Computed values

Formula; Space group; Method; Result
AuAgSr2Sb2; P-6m2, #187; r2SCAN+rVV10; DOS at EF with SOC 0.012 per eV per atom
CsCu2OsCl8; C2/m; r2SCAN+rVV10; DOS at EF with SOC 0.40 per eV per atom
Ba2Ga2Sn; C2/m; r²SCAN; DOS at EF with SOC 0.41 per eV per atom
AlAu12Cu3; P4/mmm, #123; r²SCAN; DOS at EF with SOC 0.32 per eV per atom
Pa2MnS5; Pbam, #55; r²SCAN; DOS at EF with SOC 0.17 per eV per atom
ZnPt2Sr2; Immm, #71; r²SCAN; DOS at EF with SOC 0.42 per eV per atom
Pt9Pd2Nb; P4/mmm, #123; r²SCAN; DOS at EF with SOC 1.05 per eV per atom
Zn3La4Sb8; I-42m, #121; r2SCAN+rVV10; DOS at EF with SOC 0.21 per eV per atom
Sn3Ti4Sc2C3; C2/c, #15; r²SCAN; DOS at EF with SOC 0.35 per eV per atom
Ir3CaSi7; R-3c, #167; r²SCAN; "DOS at EF with SOC 0.23 per eV per atom; atomisation energy per atom including spin-orbit effects 5.55 eV per atom"
In5Au2Sr4; P2/m, #10; r²SCAN; DOS at EF with SOC 0.48 per eV per atom
FeTa2S4; P-3m1; r2SCAN+rVV10; "DOS at EF with SOC 0.30 per eV per atom; atomisation energy per atom including spin-orbit effects 5.73 eV per atom"
Sn2NiLa; Cmcm, #63; r²SCAN; DOS at EF with SOC 0.47 per eV per atom
BaAuSn2Ge; I4mm; r²SCAN; DOS at EF with SOC 0.21 per eV per atom
UFr2Te3O12; R-3m, #166; r²SCAN; DOS at EF with SOC 0.09 per eV per atom
Y6Te5S; C2/m, #12; r2SCAN+rVV10; DOS at EF with SOC 0.17 per eV per atom